Simulation summary

NbVCN [I41md] by r²SCAN → calculated band gap 0.0 eV
ordered In0.8Al0.2Sb [I-4] by PET-MAD-S 1.6 (machine-learned potential) → B0 44 GPa
ordered Hg0.6Zn0.4S0.2Te0.8 [Cm] by Stillinger-Weber (force field) (remark: without LO-TO splitting) → maximum zone-center phonon frequency (no LO-TO splitting) 391 cm⁻¹
arsenic(III) fluoride [Pna21] by r2SCAN0+SOC → calculated direct band gap 7.920 eV
L12 Au3Pt by HSE12s → lowest zone-center optical phonon frequency (negative if imaginary) 92.65 cm⁻¹
AuCuBa2 [P63/mmc], -1.5% strain applied along the [1-100] axis by GGA-PBEsol (remark: without LO-TO splitting) → maximum zone-center phonon frequency (no LO-TO splitting) 154 cm⁻¹
GaVO4 [Cmcm] by r2SCAN+D3(BJ) → heat of formation -2.3 eV/atom
zinc titanium nitride [I-42d] by GGA-PBEsol → harmonic average of the effective mass of holes over crystal directions 0.928 m_0, modulus of rigidity (Hill average) 58.12 GPa, isotropic Young's modulus in the Voigt–Reuss–Hill (VRH) scheme 156.6 GPa, C11 218.5 GPa, C12 139.7 GPa
Mn2CdNAs [Cmcm] by SevenNet-l3i5 (machine-learned potential) (remark: doubtful: it relaxed to a cell whose proportions differ from the given one's by over 8%; without LO-TO splitting) → maximum zone-center phonon frequency (no LO-TO splitting) 661 cm⁻¹
ordered In0.5Ga0.25Al0.25P0.75Sb0.25 [Cm], (001) plane strained biaxially by +2% by LC-ωPBE (remark: without LO-TO splitting) → maximum zone-center phonon frequency (no LO-TO splitting) 403 cm⁻¹
BiMnLaO6 [P312] by HSE (remark: not the ground state) → density ρ 6.700 g/cm3, mean nearest-neighbor separation 1.982 angstrom, lattice constant a 5.238 angstrom, unit-cell parameter c 5.203 angstrom, avg. NN distance at the Bi site (6 neighbors) 2.080 angstrom
Ti4V2CN5 [P3m1] by GGA-PBEsol → lowest zone-center optical phonon frequency (negative if imaginary) 92.28 cm⁻¹, ρph(300 K) in the ab plane 59.81 μΩ·cm, phonon-limited electrical resistivity ρc at 300 K 53.20 μΩ·cm, electron-phonon coupling parameter 0.328, conduction-electron mean free path at 300 K 4.355 nm